Computed values

Crystal, Space group, Case, Functional, Result
Pd3Co4, #166, -, PBEsol, V/N 12.4 Å3/atom
ZnGeO3 ilmenite, -, -0.75% isotropic strain within the (11-20) plane, PBEsol, 50th-percentile optical transition energy 9.427 eV; strain-induced change in total energy 1.262 meV per atom; mean in-plane stress σ∥ (positive = tensile) -2.437 GPa